At the WC level, AgSiF6 [P-1] (remark: doubtful: the average over energy may be far from the value at the Fermi level itself, and can even change the other way) shows a density of states within about 0.2 eV of the Fermi level of 0.756 states/eV per atom.